Compound	Case	Functional	Remark	Relative energy of the broken-symmetry doublet (quartet = 0) [kJ mol⁻¹]
gaseous CoCl2(PH3)	-	PBE0-D3(BJ)	-	57.5
gaseous VCp2	-	r2SCAN-D4//PBE0-D3(BJ)	-	63.6
gaseous RuBr	-	ωB97M(2)//PBE0-D3(BJ)	spin-orbit coupling is treated only roughly	66.0
gaseous MoBr3	-	r2SCAN-D4//PBE0-D3(BJ)	-	52.8
gaseous TiH	-	r2SCAN-D4//PBE0-D3(BJ)	-	56.8
gaseous Cr(mmp)3	mmp: 1-methoxy-2-methyl-2-propoxo	PBE0-D3(BJ)	-	84.9
gaseous TaBr2	-	ωB97M-V//PBE0-D3(BJ)	a ground state's spin is unsure	3.4
gaseous CoCl2(py)	py: pyridine	PBE0-D3(BJ)	-	81.3
gaseous Cr(dmap)3	dmap: 1-dimethylamino-2-propoxo	ωB97M(2)//PBE0-D3(BJ)	-	67.7
gaseous RhCl2	-	r2SCAN-D4//PBE0-D3(BJ)	-	23.0
gaseous WBr3	-	ωB97M(2)//PBE0-D3(BJ)	-	54.6